Computed values

AlGaO₃ (R3̄) was studied in PBEsol (remark: doubtful: it includes the strain energy of another functional's geometry), where its relative energy vs. R32 ordering equals -6.200 meV per atom.